## AlH(CH₃)F* decomposition to AlHF* + CH₃* on an Al-terminated γ-TiAl(110) slab
r2SCAN+rVV10//rev-vdW-DF2 results
remark: the same calculation in rev-vdW-DF2 missed its lab check; the slab's lower magnetic state isn't used
E_a from the adsorbed reactant: 0.87 eV
transition-state energy relative to the gas-phase reactant: -1.27 eV

## amorphous Si3N4 with 4.3 NH2 and 4.3 NH per nm², reaction NH2* + CF3C2H4SH → C3H4F3S* + NH3, 1.16 nm² cell, gas at 10 Pa
transition-state theory on ωB97M-V//r2SCAN+rVV10 results
remark: not checked against measurements; its edge-sharing tetrahedra may be unusually reactive; one patch of a glass that a learned potential made; the slab has a lower form
E_a for desorption of the gaseous product (Arrhenius, 250 °C): 0.42 eV
250 °C desorption rate constant of the gaseous product, as log10(k/s⁻¹): 10.7

## cubic boron arsenide, H_As defect
r2SCAN with HSE06 band edges results
remark: a further charge may be stable
most positive stable charge state: 1 e
minimum stable charge state: -1 e

## aqueous-phase scission of the silicon–germanium bond in SiH(GeH₃)(OH)-GeH₃ (a molecular model for SiGe) by HF, 3 further explicit waters, etchant at 1 mol/L, associative path
ωB97M-V/C-PCM//B3LYP-D4 results
remark: this method missed its lab check; in ωB97M-V/SMD it lies below a neighboring minimum, so is no barrier from that side
G_rel of the 3rd TS (2 H transfers, T = 25 °C, separated reactants as reference): 59.6 kJ/mol

## H/Si(001)-(2×1) (fully covered apart from the reacting sites), band of the Ge-H stretch of GeH bonded to Ge and two Si (one mode per cell) at the reacting site after the step SiH3CH3(g) → SiH2CH3* + H* (at the two atoms of one dimer (bare Ge and bare Ge)), 2.4 nm² cell
rev-vdW-DF2 results
remark: not checked against measurements; the product may have lower forms
infrared intensity I_⊥ (per cell, field perpendicular to the surface plane): 22 km/mol

## amorphous SiBCN with 8% H (modelled as Si28B24N54C8H10), reaction Si-N + H2O → Si-OH + H-N of one molecule with one Si-N bond, at one 1.84 Å bond picked for a low transition state, with the attacked Si bonded to 4 N, and the leaving N to 3 Si at angles of 108° and 129° to the bond
rev-vdW-DF2 on r2SCAN+rVV10 geometries results
remark: the same calculation in r2SCAN+rVV10 missed its lab check on reaction energies; the glass is a bond-switching model; this glass's gap and easiest reactions may be those of defects
reaction energy ΔE referenced to the isolated molecule and the bare glass, negative if favorable: -1.81 eV

## zinc blende gallium phosphide, Hᵢ–O_P, in its lowest form at each charge
DFT (r2SCAN) results
remark: not checked against measurements
transition level ε(+2/0) measured from the VBM: 0.25 eV
pressure coefficient of the (+2/0) charge transition level with respect to the valence band edge: -53 meV/GPa
d(E_C − E_T)/dp, +2/0 level: 33 meV/GPa

## 3C-silicon carbide (F4̄3m), K_C defect, charge +3, no free-carrier scattering
HSE06 (partly with r2SCAN force constants) + T-matrix and Boltzmann transport results
remark: the same calculation in r2SCAN missed its lab check on dopants that give free carriers; the defect's scattering is probably a little low; may not be converged in the phonon mesh; from a small supercell, whose images affect the defect strongly
defect concentration for a 10% reduction in lattice thermal conductivity at 300 K: 3.4e+18 per cm³
defect concentration for a 50% reduction in lattice thermal conductivity at 300 K: 5.1e+19 per cm³

## bare ruthenium(0001), reaction SiMe2Cl2 → SiC2H6* + Cl* + Cl* (SiMe2Cl2 = dichlorodimethylsilane), 1.01 nm² cell, gas at 10 Pa
transition-state theory on r2SCAN+rVV10 results
remark: this method missed its lab check on sticking probabilities; with estimated vibrations
log10(r_net / s⁻¹) per site at 150 °C, competing reactions neglected: 4.0
log10(r_net / s⁻¹) per site at 250 °C, competing reactions neglected: 3.4
log10(r_net / s⁻¹) per site at 350 °C, competing reactions neglected: 2.9
log10(r_net / s⁻¹) per site at 450 °C, competing reactions neglected: 2.5

## atomic Rh adsorbed on Rh(111) precovered with 7.9 O per nm², 1.01 nm² cell
rev-vdW-DF2 results
remark: the layer rearranges into a higher form than its reference, and a lower one may exist; the search may have missed a lower arrangement of the layer
Bader charge on the adsorbate (net): 0.59 e
change in surface work function after adsorption: -0.50 eV
harmonic ν_max of the adsorbate: 229 cm^-1

## reaction Co(CH₃NC(CH₃)NCH₂)* → Co* + CH₃NC(CH₃)NCH₂* on Co/Si-terminated CoSi(100)
rev-vdW-DF2 results
remark: this method puts whole depositions too far uphill
reaction energy at infinite separation of the adsorbed species: 0.20 eV

## Mg-Zr co-doped wurtzite AlN with 16.7% Mg and 16.7% Zr on the cation sites, (0001) film at -2% biaxial strain, one quasi-random Al32Mg8Zr8N48 cell
r2SCAN+rVV10 results
density: 3.788 g cm⁻³
effective frequency of polar phonons polarized perpendicular to c: 613 cm^-1
effective polar phonon frequency parallel to c: 519 cm^-1

## ZrCl4 adsorbed on hydroxylated monoclinic HfO2(-111), with 2.3 terminal OH and 2.3 bridging OH per nm², coverage 0.76 per nm², intact
RPA@PBEsol//r2SCAN+rVV10 results
remark: not checked against measurements; at best metastable, as a reacted form is lower in r2SCAN+rVV10; a bond of the surface opens
energy of adsorption, negative when adsorption is favorable: -2.78 eV

## indium gallium zinc oxide (ZnInGaO₄) (R3m), Mg_In defect, ordered model, charge +1, no free-carrier scattering, 1e20 defects/cm³, averaged over directions
PBEsol (partly with r2SCAN force constants) + T-matrix and Boltzmann transport results
remark: the same calculation in r2SCAN missed its lab check on dopants that give free carriers; the defect's scattering is probably a little low; the real, disordered material conducts heat much less well; probably a little high, from the phonon mesh
drop in κ_lat at T = 300 K: 26 %
Δ(1/κ) at 300 K: 15 m K/kW

## aqueous-phase scission of the silicon–oxygen bond in Si(OSiH₃)(OH)₂-OH (a molecular model for SiO₂) by H₃PO₄, 3 further explicit waters, etchant at 1 mol/L, associative path
LC-ωPBE-D3(BJ)/SMD//B3LYP-D4 results
remark: this method missed its lab check; the change with temperature is unreliable
log10 of the Eyring rate constant per bond (s⁻¹) at 80 °C and 1 M etchant: 3.1
log10 of the Eyring rate constant per bond (s⁻¹) at 160 °C and 1 M etchant: 2.9

## hydroxylated monoclinic ZrO2(-111), with 4.5 bridging OH per nm², inhibitor layer of 3-hexyne (bound by hexyne + H* → C6H11*), 1.33 nm² cell, 0.8 molecules per nm²
r2SCAN+rVV10 results
remark: sensitive to the site; this layer may not form
slab HOMO energy vs. vacuum: -5.37 eV
lowest unoccupied level of the slab relative to vacuum: -1.96 eV

## diamond-cubic germanium (Fd3̄m), Hᵢ–Vac_Ge, net spin 0 μB at charge -1 and 1 μB at charge -2
DD-r2SCAN results
remark: the spin is unsure; depends on the cell's size; such barriers missed their lab check, and real ones can be far lower
classical e⁻ capture barrier (CCD curve crossing, q_initial = -1): 0.35 eV
electron capture barrier from Marcus theory (initial charge state -1): 0.86 eV
activation barrier for capture of a hole at charge -2, Marcus model: 0.98 eV

## dissociation of adsorbed O₂ into 2 adsorbed O atoms on N/Ti-terminated TiN(100)
harmonic transition-state theory on RPBE//rev-vdW-DF2 results
remark: no saddle was found on the path
log10(k_f/s⁻¹) at 200 °C: 12.9
log10(k_f/s⁻¹) at 300 °C: 13.0
log10(k_f/s⁻¹) at 400 °C: 13.1
log10 of the reverse rate coefficient in s⁻¹ per surface site at 300 °C, for unit coverages of the reacting species: -18.0
log10 of the reactive sticking probability at 300 °C: 0.0

## hydrogenated amorphous silicon carbon nitride (SiCN:H) with 21 at.% H (model composition Si₄₆N₃₂C₂₆H₂₈), reaction Si-N + NH3 → Si-NH2 + H-N of one molecule with one Si-N bond, lowest found in a search over such bonds
rev-vdW-DF2 on r2SCAN+rVV10 geometries results
remark: the same calculation in r2SCAN+rVV10 missed its lab check on reaction energies; the glass is a bond-switching model; this glass's gap and easiest reactions may be those of defects
reaction energy ΔE referenced to the isolated molecule and the bare glass, negative if favorable: -1.02 eV

## an isolated pair of neutral Se and Cd atoms, lowest electronic state found, head-on collision, by centre-of-mass energy
scalar-relativistic CCSD(T) results
remark: not checked against measurements
closest-approach distance at 1 eV: 1.956 Å
closest-approach distance at 3 eV: 1.834 Å
closest-approach distance at 10 eV: 1.627 Å
closest-approach distance at 30 eV: 1.393 Å
closest-approach distance at 100 eV: 1.126 Å
closest-approach distance at 300 eV: 0.899 Å

## deprotonation of [Cd(C₆H₅N₃)(H₂O)₅]²⁺ in water to give [Cd(C₆H₄N₃)(H₂O)₅]⁺ and H⁺, ligand, in any protonation state: benzotriazole
PBE0-D3(BJ)/SMD//B3LYP-D4 with 12 explicit outer waters results
remark: the same calculation in ωB97M-V/SMD missed its lab check; the method's mean absolute error on like measurements is 2.2 log units
negative base-10 logarithm of the acid dissociation constant at 25 °C: 5.7

## low-cristobalite SiO₂ (101) facet terminated by single silanols at 4.9/nm², N atom (in C7H13HfN2; bonded to 2 H and Hf; accepting an H bond from O) of the adsorbed product of the step O-Hf(C5H5)(NMe2)2* + NH3 → O-Hf(C5H5)(NH2)(NMe2)* + HNMe2 (earlier: HfCp(NMe2)3 binds at O-H and loses NMe2 as HNMe2), coverage 0.61 per nm²
r2SCAN+rVV10 results
remark: the product may have lower forms
length of the shortest nitrogen–hydrogen bond: 1.01 Å
maximum bond distance r_max(N–H): 1.02 Å
internuclear distance of the nitrogen-hafnium bond: 2.06 Å
length of the hydrogen bond accepted from oxygen, measured between H and the acceptor: 1.76 Å
perpendicular height above the outermost heavy atom of the adsorbate-free substrate: 1.7 Å

## IrAl (Pm3̄m), unsupported Ø 0.8 nm nanowire with [110] axial orientation, made, 16 atoms per repeat, as Al8Ir8
RPBE on rescaled r2SCAN geometries results
remark: this method missed its lab check on elements' work functions
workfunction ϕ: 4.36 eV

## cyclo[CH₂CH₂CH₂CH₂CH₂CH](ads) on Ir(111)
r2SCAN+rVV10//rev-vdW-DF2 results
remark: the same calculation in rev-vdW-DF2 missed its lab check
formation energy ΔE_f with respect to gaseous CH₄ and H₂: 3.82 eV

## gas-phase DEA reaction RuF₂Cl + e⁻ → RuFCl⁻ + F
B2GP-PLYP-D3(BJ)//ωB97X-D3(BJ) results
remark: not checked against measurements
0 K thermochemical threshold energy: 1.00 eV

## β-Ga2O3 (C2/m), vacancy of Ga next to a vacancy of O, in its lowest form at each charge
DD-r2SCAN results
remark: the supercell may bias an open shell's anisotropy; not checked against measurements
minimum principal component of the elastic dipole tensor for q = 0 (positive = expansive): -9.7 eV
median of the three elastic dipole tensor eigenvalues for the defect with charge 0 (positive when the crystal tends to expand): -5.9 eV
P_1 in the 0 charge state (elastic dipole principal values ordered P_1 ≥ P_2 ≥ P_3, positive for dilatation of the crystal): 2.1 eV

## gas-phase reaction WBr5 + NH3 → WBr4(NH2) + HBr
transition-state theory on PBE0-D3(BJ) results
remark: not checked against measurements; spin-orbit coupling is treated only roughly; the barrier from the reactants' complex may be much higher
log10 of the pseudo-first-order rate coefficient (s⁻¹) at 200 °C under 100 Pa of the co-reactant: 0.1
log10 of the pseudo-first-order rate coefficient (s⁻¹) at 300 °C under 100 Pa of the co-reactant: 0.5
log10 of the pseudo-first-order rate coefficient (s⁻¹) at 400 °C under 100 Pa of the co-reactant: 0.8

## Al(C2H5)(acac) adsorbed on Al/Ni-terminated NiAl(110), acac: acetylacetonate
rev-vdW-DF2 results
closest Al(ads)–Ni(surf) contact: 2.44 Å
d_min(Al_ads-Al_surf): 3.09 Å
aluminum–carbon bond length in the adsorbate: 1.98 Å
max. C-C bond length (adsorbate): 1.54 Å
aluminum–oxygen bond length in the adsorbate: 1.85 Å
max. C-O bond length (adsorbate): 1.30 Å

## gaseous V(SH)⁺, quartet, cation of: (sulfanyl)vanadium
ωB97X-D3(BJ) results
harmonic frequency 1 of 3 (lowest to highest): 464 cm^-1
harmonic frequency 2 of 3 (lowest to highest): 530 cm^-1
harmonic frequency 3 of 3 (lowest to highest): 2703 cm^-1

## Si–H bond scission by HF(aq) in the SiH(GeH₃)F–H cluster model of SiGe, 3 further explicit waters, etchant at 1 mol/L, associative path
ωB97M-V/C-PCM//B3LYP-D4 results
remark: this method missed its lab check
complexation free energy at 25 °C (reactant complex minus separated reactants): 28.2 kJ/mol
G(TS1) − G(separated reactants) for Si–F formation at 25 °C: 43.3 kJ/mol
G_rel of the intermediate (adduct, 25 °C, separated reactants as reference): 41.2 kJ/mol
free energy of the second transition state (Si–H bond breaking and hydrogen transfer) with respect to the isolated reactants at 25 °C: 71.5 kJ/mol
product-complex free energy at 25 °C, referenced to the free reactants: -67.3 kJ/mol

## a-SiO₂/a-InGaZnO₄ stack, O atom (bonded to 1 Si at 1.60 Å and 1 In at 2.01 Å with an angle of 136°; 1.5 Å from the defect's centre; 1.1 Å into the amorphous SiO2 from the interface) at interstitial H (charge +1; at the interface) in a stack
PBEsol ΔSCF on HSE06 geometries results
remark: atoms' shifts narrowly missed their lab check; one small model of the interface; includes a wider rearrangement of the stack; includes this model's interface dipole
O 1s CLS vs. mean BE inside defect-free a-InGaZnO₄: 0.95 eV
O 1s core-level shift in the initial-state approximation, relative to the average for atoms inside the amorphous InGaZnO₄ in the absence of the defect: -0.11 eV
O 1s final-state shift, referenced to the mean peak position in the interior of the pristine amorphous InGaZnO₄: 1.06 eV

## gas-phase reaction Al(C2H5)2(acac) → Al(CH3C(O)CHC(CH2)O)(C2H5) + C2H6, acac: acetylacetonate
CCSD(T)//PBE0-D3(BJ) results
remark: not checked against measurements
reaction enthalpy Δ_rH at T = 298 K: 79.2 kJ/mol